First-principles data

At the PBEsol+DMFT level, Te substituting for Mo in cubic perovskite BaMoO3 (Pm-3m) (25% Te) shows a largest long-lived d-shell local moment in the paramagnetic state of 1.034 Bohr magnetons and a maximum instantaneous local moment of a d shell of 1.938 Bohr magnetons.

At the r2SCAN meta-GGA level, a Pb_Sn center in orthorhombic SnFeAg2Se4 (Pmn21, No. 31) (1 in 4) shows a cell parameter a of 8.266 Å, a unit-cell parameter b of 7.388 Å, a c of 6.967 Å, a mean distance between the dopant and its 4 nearest neighbours of 2.824 Å and a change in average atomic volume of 1.075 %.

According to r2SCAN meta-GGA, the (110) facet of B2 HgCa (10.5 Å film) has an electron work function of 3.23 eV.

At the HSEsol level, a Vac_Ru^0 center (12-fold site) in hexagonal Ru6YAs4 (P-6m2, No. 187) (33-atom cell) shows an electronic DOS in a window of about ±0.4 eV centered on the Fermi energy of 0.378 states/eV per atom.

At the HSE06 hybrid DFT level, a sheet of CaTlSCl (R3m) (2 layers) shows an electron effective mass of 0.89 mₑ.

According to PET-OMat-S (machine-learned potential), orthorhombic ordered Ga0.5Al0.5P0.25As0.75 (Pmm2, No. 25) has a θD from the mean sound velocity of 369.9 K.

According to HSEsol, the (100) facet of tetragonal AgCsCl2 (9.9 Å film) has a VBM depth below vacuum of 6.30 eV.

According to DFT (PBEsol), HfZrTi2Ni4Si4 (Cm) has an E_form of -0.39 eV atom⁻¹.

At the HSE06 hybrid DFT level, a Hf_Y center (next to 3 N) in rhombohedral Y8CN3 (R-3m, No. 166) (1 in 32) (remark: doubtful: it includes the strain energy of another functional's geometry) shows a substitution energy E_sub of 0.49 eV.

At the HSE06 hybrid DFT level, the (100) facet of orthorhombic Sn2PtPd2 (Cmc21, No. 36) (6.5 Å film) (remark: doubtful) shows an electronic DOS in a window of about ±0.2 eV centered on the Fermi energy of 0.279 states/eV per atom.

At the HSE06 hybrid DFT level, Li substituting for Cu in Y3Cu4Si4 (C2/m) (1 in 12) shows an electronic DOS in a window of about ±0.4 eV centered on the Fermi energy of 0.179 states/eV per atom.

At the r²SCAN+D4 level, a C_I^0 center in monoclinic Ba2CN2I2 (C2/m, No. 12) (28-atom cell) shows a net spin magnetic moment per cell of 3 Bohr magnetons and a maximum local spin moment of 2.398 Bohr magnetons.

According to r2SCAN meta-GGA, monoclinic FeMn5Ni6 (C2/m, No. 12) (remark: doubtful: it relaxed to a cell whose proportions differ from the given one's by over 8%) has an E_form of -0.12 eV atom⁻¹.

At the r²SCAN+D3(BJ) level, a S_Se^0 center in trigonal SnNbS2Se2 (P-3m1, No. 164) (24-atom cell, from the pure elements) shows a formation enthalpy of -0.39 eV.

According to r²SCAN+D3(BJ), a Vac_Te^0 center (site 1 of 4) in trigonal ordered SnS0.75Se0.25Te (P3m1, No. 156) (36-atom cell) (remark: doubtful: the cells may differ in a second way, such as a distortion that only some of them made, so their differences needn't come from the stated change) has an electronic DOS in a window of about ±0.4 eV centered on the Fermi energy of 0.214 states/eV per atom.

At the HSE06 hybrid DFT level, GaPb7S4Te4 (Cm) (close pair) (remark: doubtful: it includes the strain energy of another functional's geometry) shows a defect–defect interaction energy (negative if attractive) of -0.456 eV.

At the r²SCAN+SOC level, the (100) facet of orthorhombic CuPd2Hf (Pmmn, No. 59) (9.1 Å film) shows an electron work function of 4.46 eV.

According to r2SCAN meta-GGA, a Sb_Pd^0 center (site 1 of 3) in tetragonal Pd4MgBa2Sb3 (P-4m2, No. 115) (40-atom cell) has an electronic DOS in a window of about ±0.4 eV centered on the Fermi energy of 0.407 states/eV per atom.

According to MACE-MPA-0 (machine-learned potential), VNi8 (I4/mmm) has a VRH shear modulus G of 94.10 GPa, a polycrystalline Young's modulus (Hill) of 246.0 GPa, a single-crystal elastic constant C11 of 360.7 GPa, a single-crystal elastic constant C12 of 100.2 GPa, a single-crystal elastic constant C13 of 176.8 GPa and a single-crystal elastic constant C33 of 282.1 GPa.

According to r2SCAN meta-GGA, a N_O center in monoclinic Nb6O (C2/m, No. 12) (1 in 4) has an electronic DOS in a window of about ±0.4 eV centered on the Fermi energy of 0.678 states/eV per atom.

According to DFT-LDA, the (100) facet of orthorhombic IrRu3 (Pmmn, No. 59) (6.4 Å film) has an electron work function of 5.54 eV.

According to PET-OMat-S (machine-learned potential), the (10-10) facet of hexagonal Ni2Fe (P-62m, No. 189) (5.9 Å film) has an E_surf of 2.18 J m-2.

At the PET-MAD-S 1.6 (machine-learned potential) level, the (001) surface of Ti3Cu2Al4 (C2/m) (13.5 Å film) shows an E_surf of 1.79 J m-2.

At the r2SCAN meta-GGA level, a (010) film of TiVO4 (about 8 Å thick ({100} on the underlying tetragonal axes)) shows a maximum local spin moment of 0.835 Bohr magnetons.